Calculated properties

DFT (LDA) run on palladium [Fm-3m, no. 225], +2% biaxial strain in the (001) plane finished: average DOS within approximately ±0.2 eV of the Fermi level = 2.094 states/eV per atom, average electron speed at the Fermi level = 3.003 10⁵ m/s
WC run on PdHgPb4 [I422, no. 97], +1% uniaxial strain along [001] finished: average DOS within approximately ±0.2 eV of the Fermi level = 0.410 states/eV per atom
DFT-PBE run on TiVCrN3 [P3m1, no. 156], on the lattice of TiVMoN3 finished: average DOS within approximately ±0.2 eV of the Fermi level = 0.521 states/eV per atom, spin polarization P close to the Fermi level = -0.49 %, highest spin magnetic moment among all atomic sites = 2.523 μ_B
DFT (LDA) run on L10 NiCu, -2.4% biaxial strain in the (001) plane (remark: doubtful) finished: average DOS within approximately ±0.2 eV of the Fermi level = 1.009 states/eV per atom
DFT (LDA) run on NaTiSSe [Pmm2], +3% biaxial strain in the (001) plane finished: average DOS within approximately ±0.2 eV of the Fermi level = 0.776 states/eV per atom, spin polarization P close to the Fermi level = 61.10 %, highest spin magnetic moment among all atomic sites = 0.739 μ_B, energy relative to the unstrained structure = 4.503 meV/atom, average in-plane stress (σxx + σyy)/2 (tensile > 0) = 1.124 GPa
BLYP run on TaNb3C2N2 [Pmm2, no. 25] finished: average DOS within approximately ±0.2 eV of the Fermi level = 0.590 states/eV per atom
DFT (LDA) run on V2CSi [Pmmn], at 3 GPa finished: average DOS within approximately ±0.2 eV of the Fermi level = 0.742 states/eV per atom
DFT-PBEsol run on PtCu2 [P-3m1, no. 164], on the lattice of AuCu2 finished: average DOS within approximately ±0.2 eV of the Fermi level = 0.372 states/eV per atom, average electron speed at the Fermi level = 8.023 10⁵ m/s
DFT-PBE run on TiAl [Cmcm], on the lattice of HfAl finished: average DOS within approximately ±0.2 eV of the Fermi level = 0.906 states/eV per atom, average electron speed at the Fermi level = 3.110 10⁵ m/s
DFT (LDA) run on rock-salt tin antimonide, +0.5% uniaxial strain along [001] finished: average DOS within approximately ±0.2 eV of the Fermi level = 0.437 states/eV per atom, average electron speed at the Fermi level = 13.72 10⁵ m/s, energy relative to the unstrained structure = 0.235 meV/atom, σ_uniaxial (tensile > 0) = 0.716 GPa
DFT (LDA) run on Hg2SSe [R-3m, no. 166], on the lattice of Pb2SSe finished: average DOS within approximately ±0.2 eV of the Fermi level = 0.542 states/eV per atom, average electron speed at the Fermi level = 4.005 10⁵ m/s
DFT-r2SCAN run on LiOsO3 [R-3c], +3% biaxial strain in the (0001) plane finished: average DOS within approximately ±0.2 eV of the Fermi level = 0.510 states/eV per atom, energy relative to the unstrained structure = 15.78 meV/atom, average in-plane stress (σxx + σyy)/2 (tensile > 0) = 8.451 GPa
vdW-DF2 run on ZrReSe4, sheet, on the lattice of MoReSe4 finished: average DOS within approximately ±0.2 eV of the Fermi level = 0.421 states/eV per atom
DFT-PBEsol run on Sn2CdSeTe2 [P3m1, no. 156], on the lattice of Sn2GeSeTe2 (remark: doubtful) finished: average DOS within approximately ±0.2 eV of the Fermi level = 0.130 states/eV per atom
DFT-r2SCAN run on Mn2AlP3 [P-6m2, no. 187], at 9 GPa finished: average DOS within approximately ±0.2 eV of the Fermi level = 0.671 states/eV per atom
DFT-r2SCAN run on hcp Sc [P63/mmc], at 3 GPa finished: average DOS within approximately ±0.2 eV of the Fermi level = 1.825 states/eV per atom, average electron speed at the Fermi level = 2.525 10⁵ m/s
DFT (LDA) run on TiSSe [P-3m1, no. 164] finished: average DOS within approximately ±0.2 eV of the Fermi level = 0.292 states/eV per atom
DFT-PBEsol run on CuAu-type LiBi (remark: doubtful) finished: average DOS within approximately ±0.2 eV of the Fermi level = 0.322 states/eV per atom
DFT-PBEsol run on neodymium ferrite [Pm-3m, no. 221] (remark: not the ground state) finished: average DOS within approximately ±0.2 eV of the Fermi level = 1.678 states/eV per atom, spin polarization P close to the Fermi level = 58.20 %, highest spin magnetic moment among all atomic sites = 3.009 μ_B [experiment: NdFeO3 (Pnma): ordered moment 4.57 μB (for Fe, 43 K)]
WC run on Pt2GeSi [Pmc2_1, no. 26] finished: average DOS within approximately ±0.2 eV of the Fermi level = 0.248 states/eV per atom
LAK run on Zr2CrN3 [P-6m2], at 4 GPa finished: average DOS within approximately ±0.2 eV of the Fermi level = 0.445 states/eV per atom
DFT-PBE run on Hf2ZrTiN4 [P2/m], -1.5% biaxial strain in the (001) plane, other dimensions held finished: average DOS within approximately ±0.2 eV of the Fermi level = 0.362 states/eV per atom
DFT-PBE run on Hf2MoN3 [P-3m1] finished: average DOS within approximately ±0.2 eV of the Fermi level = 0.458 states/eV per atom
DFT-PBE run on layered perovskite SRO214, -2% uniaxial strain along [100] finished: average DOS within approximately ±0.2 eV of the Fermi level = 0.476 states/eV per atom, spin polarization P close to the Fermi level = 3.55 %, highest spin magnetic moment among all atomic sites = 0.113 μ_B, energy relative to the unstrained structure = 3.220 meV/atom, σ_uniaxial (tensile > 0) = -3.475 GPa
DFT (LDA) run on Ti5C2N3 [R-3m, no. 166] finished: average DOS within approximately ±0.2 eV of the Fermi level = 0.336 states/eV per atom
DFT-PBE run on Cd3CTe [Pmmm, no. 47], at 2 GPa finished: average DOS within approximately ±0.2 eV of the Fermi level = 0.239 states/eV per atom
DFT-PBEsol run on niobium monophosphide [Pnma, no. 62], +3.6% biaxial strain in the (100) plane finished: average DOS within approximately ±0.2 eV of the Fermi level = 0.430 states/eV per atom, energy relative to the unstrained structure = 35.55 meV/atom, average in-plane stress (σxx + σyy)/2 (tensile > 0) = 9.984 GPa
DFT-PBE run on SrCoSO2 [P4/mmm, no. 123] finished: average DOS within approximately ±0.2 eV of the Fermi level = 0.754 states/eV per atom, spin polarization P close to the Fermi level = -67.23 %, highest spin magnetic moment among all atomic sites = 1.812 μ_B
DFT (LDA) run on WZrS4 [P-6m2, no. 187], +3% biaxial strain in the (0001) plane, other dimensions held (remark: doubtful: the k-mesh, or the interpolation on it, may be too coarse) finished: average DOS within approximately ±0.2 eV of the Fermi level = 0.198 states/eV per atom
DFT (LDA) run on TaWMoP3 [Cm, no. 8], -2% biaxial strain in the (100) plane finished: average DOS within approximately ±0.2 eV of the Fermi level = 0.479 states/eV per atom
DFT-PBE run on Cd2OTe [P3m1, no. 156], at 1 GPa finished: average DOS within approximately ±0.2 eV of the Fermi level = 0.253 states/eV per atom
DFT-PBE run on Ba2PbSnO6 [P4/mmm, no. 123], -0.75% uniaxial strain along [100] (remark: doubtful) finished: average DOS within approximately ±0.2 eV of the Fermi level = 0.052 states/eV per atom